Computed values

Compound & Symmetry & System & Theory & Remark & γ$_{surf}$ [J/m^2] \\
\hline
Au$_{2}$GaSn$_{2}$ intermetallic & #36 & (010)-oriented surface, thickness t = 13.0 Å & DFT (LDA) & doubtful: it includes the strain energy of another functional's geometry & 0.60 \\
ordered CaCuP$_{0.5}$As$_{0.5}$ & #187 & (11$\bar{2}$0)-oriented surface, thickness t = 6.1 Å & optB86b-vdW & doubtful: it includes the strain energy of another functional's geometry & 1.27 \\
Hg2SeTe & Pmn21 & (100) surface, 6.7 Å film & mBEEF & - & 0.14 \\
SrCaAg intermetallic & #12 & (001)-oriented surface, thickness t = 21.7 Å & PET-OMat-S (machine-learned potential) & - & 0.39 \\
LaScSe2 & R-3m & (11-20) surface, 7.9 Å film & HSE12s & doubtful: it includes the strain energy of another functional's geometry & 0.88 \\
Co$_{2}$NiAgAl$_{4}$ intermetallic & #65 & (100)-oriented surface, thickness t = 9.1 Å & DFT-HSE06 & doubtful: it includes the strain energy of another functional's geometry & 1.75 \\
indium aluminum antimonide In$_{2}$AlSb$_{3}$ & #44 & (010)-oriented surface, thickness t = 13.5 Å & DFT-PBEsol & - & 0.45 \\
Co2AgAl3 & P4/mmm & (110) surface, 10.0 Å film & SevenNet-l3i5 (machine-learned potential) & - & 1.35 \\